Computed values

r2SCAN+rVV10 predicts that the reaction Ru(tmm)(CO)3 → C7H5O3Ru* + H* (by C-H scission; Ru(tmm)(CO)3 = tricarbonyl(trimethylenemethane)ruthenium) at a full inhibitor layer of 1-hexyne (bound by BuCCH → C6H9* + ½ H2; 6.3 per nm²) on bare Ru(0001) (1.57 nm² cell) (remark: not checked against measurements; a structure isn't fully relaxed; from a constrained structure, not a true saddle) has an ETS relative to the separated reactants of 7.88 eV, a ΔE‡ (from the adsorbed state) of 8.26 eV and a ΔETS, inhibited minus uninhibited surface, each at its best site of 11.51 eV.